First-principles data

Formula	Space group	Theory	Permittivity at 633 nm (ε1)	Permittivity at 633 nm (ε2)
Sc2GaP	Cmcm	DFT (r2SCAN)	7.5	19
orthorhombic Rh2Al	Pnma, No. 62	DFT (r2SCAN)	-7.9	30
rhombohedral RhPt2Ge4	R-3m, No. 166	DFT (r2SCAN)	-3.5	12
tetragonal Y2IrPd3Ge4	P-4m2, No. 115	DFT (r2SCAN)	-6.6	14
ScMn3Ge2	P63/mmc	DFT (r2SCAN)	3.7	17
orthorhombic Ca2Ni2RhGe2	Pmma, No. 51	DFT (r2SCAN)	-4.3	16
monoclinic ZnSc6Se3S2	C2/m, No. 12	DFT (r2SCAN)	-2.4	9.7
tetragonal PaSnN	P4/nmm, No. 129	DFT (r2SCAN)	5.5	23
cubic Ti6Ni7Ga16	Fm-3m, No. 225	DFT (r2SCAN)	3.5	28
rhombohedral Sr4MgZn2	R-3m, No. 166	DFT (r2SCAN)	-3.8	7.5
orthorhombic Er3Rh3Ga8	Immm, No. 71	DFT (r2SCAN)	2.5	22
La6SbAs2Se3	C2/m	r2SCAN+rVV10	6.9	2.4
Ta2NbRh9	P4/mmm	DFT (r2SCAN)	16	47
monoclinic Y4Sb2AsSe	P2/m, No. 10	r2SCAN+rVV10	8.8	8.1
hexagonal LuFe2	P63/mmc, No. 194	DFT (r2SCAN)	1.0	22
tetragonal Sr2PdZn3Ge4	P-4m2, No. 115	DFT (r2SCAN)	-0.88	8.3
monoclinic NiRh2Se4	C2/m, No. 12	DFT (r2SCAN)	2.8	20
Sc6Si2BiSe3	C2/m	DFT (r2SCAN)	4.3	14
cubic DyGa3	Pm-3m, No. 221	DFT (r2SCAN)	-12	35
ScNiB3	Cmcm	DFT (r2SCAN)	1.3	21
tetragonal LaAu2Ge3	I4/mmm, No. 139	DFT (r2SCAN)	4.9	21
rhombohedral Ca3Ni7In2	R-3m, No. 166	DFT (r2SCAN)	-6.3	14
YIrAs	P-62m	DFT (r2SCAN)	6.4	17
cubic BaRh4As12	Im-3, No. 204	DFT (r2SCAN)	20	9.2
cubic Sc4RhIn12	Im-3m, No. 229	DFT (r2SCAN)	-2.3	23
tetragonal VMnIr6	P4/mmm, No. 123	DFT (r2SCAN)	-2.1	47
hexagonal PtAg3	P-6m2, No. 187	DFT (r2SCAN)	-12	8.5
hexagonal La2Pd6Si3	P-62m, No. 189	DFT (r2SCAN)	-0.55	18
hexagonal Y3Ni2PdAl3	P-62m, No. 189	DFT (r2SCAN)	1.4	18
orthorhombic Sc3Ni4Sn4	Immm, No. 71	DFT (r2SCAN)	2.3	16
cubic Ca3Cu4Ga4	I-43m, No. 217	DFT (r2SCAN)	-5.5	19
rhombohedral LiSnS2	R-3m, No. 166	DFT (r2SCAN)	7.5	0.22